Compound & Symmetry & Method & E_form [eV/atom] \\
\hline
hexagonal Hf6NiGa2 & P-62m, No. 189 & mBEEF & -0.42 \\